Crystal & Case & Functional & Remark & net GPC (Rh, 200 °C) [atoms/nm²] \\
\hline
thermal ALD of Rh on Rh(111) from RhH(PF3)4, then CH3CH(CH3)OH & doses: 10 Pa for 2 s then 100 Pa for 10 s, with 5 s purges & a mean-field microkinetic model on r2SCAN+rVV10//rev-vdW-DF2 (worse than guessing on published processes) & this model missed its lab check; the slab's lower magnetic state isn't used; unlimited, CVD-like growth from an endless supply of gas, with solid C favoured; the precursor alone deposits more if its residues can form a compound; not yet steady & 0.58 \\